Calculated properties

crystal	case	theory	shortest bond from adsorbate O to surface Ti [Å]
phenol adsorbed on bare TiN(100)	not dissociated, surface concentration 0.86E14 cm-2	vdW-DF2	2.47